[HSE06@PBE] GeSi2N4 (010) (P21/m), 4.4 Å thick film: calculated band gap Eg = 1.84 eV
[r2SCAN+rVV10] Hf4CN3 (Cmmm), Zr substituting for Hf (next to 2 C and 4 N), 12.5% Zr: D(E) averaged from about 0.4 eV below to about 0.4 eV above EF = 0.247 states/eV per atom